Calculated properties

reaction CO* → C* + O* on Si-terminated TaSi2(10-12) precovered with 5.9 O per nm², A = 1.53 nm² by optB88-vdW//rev-vdW-DF2 (remark: the same calculation in rev-vdW-DF2 missed its lab check on clean surfaces' barriers; the barrier may be too high, as the path starts above the reactants' lowest state; the surface itself rearranges; any barrier to entering the layer is left out) -> TS energy vs. gas-phase reactant -0.08 eV
amorphous SiO2 with 4.1 OH per nm², band of the Si-O stretch of O bonded to Hf and Si (mixed with the symmetric Hf-O stretch of O bonded to Hf and Si; motion of the slab's own bonds; the higher in wavenumber of 2 such; one mode per cell) at the reacting site before the step (O)2HfCl2* + H2O → (O)2HfCl(OH)* + HCl (earlier: HfCl4 binds at O-H and loses Cl as HCl, then the grafted group loses Cl as HCl to another O-H), 1.5 nm² cell by HSE06-D3(BJ) (remark: not checked against measurements; one small patch, and a learned potential made the glass) -> surface-normal component of the infrared intensity per cell 400 km/mol
transition state of the gas-phase addition Mo((CH3)3CN)2(N(CH3)2)2 + CH3OH → Mo((CH3)3CNH)((CH3)3CN)(N(CH3)2)2(CH3O), singlet reaction channel by ωB97X-D3(BJ) -> absolute frequency of the imaginary mode 1291 cm-1, length of the additional Mo-H bond between the two reactants 2.18 Å, MBO of the extra Mo–H bond between the two reactants 0.13, Hirshfeld charge of the first reactant fragment 0.16 e
amorphous In2O3 (a-In2O3), O atom (of a hydroxyl; neighbours In at 2.15 Å (which has 6 O), In at 2.25 Å (6 O), In at 2.27 Å (6 O); H at 0.992 Å; 0.99 Å from the defect) at interstitial H (charge +1; as a hydroxyl; nearest metals In at 2.6 Å, In at 2.6 Å, In at 2.6 Å, In at 2.7 Å and In at 2.8 Å) by LAK ΔSCF on r2SCAN geometries (remark: a learned potential made the glass; without the cell's charged background, about 0.2 eV higher per unit of positive charge) -> oxygen 1s core-level binding energy minus its mean value in the film without defects 2.08 eV
substitutional S at the Mo site 4.6 Å below the Mo/Si-terminated (110) surface of tetragonal MoSi2, optimized geometry has S off its nominal site by rev-vdW-DF2 (remark: this method missed its lab check on pure metals) -> incorporation energy of S in place of Mo (vs. gaseous H2S less H2 for S, crystalline Mo for the removed atom) 4.57 eV
monoclinic zirconia, Hg substitutional on Zr, charge -1, spin 1/2, about C1 symmetry, nucleus: O with 3 Zr at 2.05 to 2.16 Å, 2.68 Å from the atom with the most spin by DFT-HSE06 (remark: this charge is never the stable one) -> p contribution to the site's PAW-sphere spin magnetisation 0.022 electrons
beta-silicon nitride, Ge–Hf defect pair (Ge_Si–Hf_Si), overall spin moment 1 μB when the defect charge is -1, 0 μB when it is -2, metastable arrangement when it is -1 by DFT-r2SCAN (remark: it has rearranged away from the named sites; one charge is never the lowest (negative U); one vibration describes it poorly; such values missed their lab check) -> mean number of phonons emitted (Huang–Rhys factor) on relaxing in charge state -1 from the charge -2 geometry 54, 1D effective phonon energy ħΩ, charge -1, -1/-2 CCD 21 meV, mean number of phonons emitted (Huang–Rhys factor) on relaxing in charge state -2 from the charge -1 geometry 62, 1D effective phonon energy ħΩ, charge -2, -1/-2 CCD 18 meV, emission FWHM at 0 K for electron capture in charge state -1 0.40 eV, emission bandwidth at 0 K for hole capture by a center of charge -2 0.40 eV
amorphous In-Zn oxide (In:Zn = 1:2), O atom (bonded to 1 In and 3 Zn; 2.90 Å from the defect) at an O vacancy with one H 2.5 Å away (charge -1; as H on metal; the missing O was bonded to 1 In and 3 Zn; the metals nearest to the vacant site are In at 1.6 Å, Zn at 1.8 Å, Zn at 1.8 Å, Zn at 2.1 Å and In at 3.4 Å) by DFT-r2SCAN (remark: not checked against measurements; a learned potential made the glass; it may ionize in a larger cell; metals trap two of the electrons, and in HSE06 such forms are almost never as stable as charge +1; without the cell's charged background, about 0.2 eV higher per unit of positive charge; with the core hole its sign may differ) -> initial-state chemical shift of the O 1s binding energy from its mean in the defect-free film 0.16 eV, initial-state O 1s core-level binding energy shift relative to the same atom in the defect-free structure -0.30 eV